substitution of Si by C at the coincidence interface formed by the Si-terminated (111) surface of NiSi2 and the Ta-terminated (0001) surface of WC-type TaN, one solute atom per 0.88 nm², matched at 7:12 surface cells, rotated by 10.9°, TaN strained by -1% and -1% by DFT-r2SCAN (remark: not checked against measurements; an idealized interface, with no sites tried inside the TaN) => segregation energy from its most stable form, off the lattice sites beside an empty Si site, in bulk NiSi2 (negative if bound) (most stable site) -2.16 eV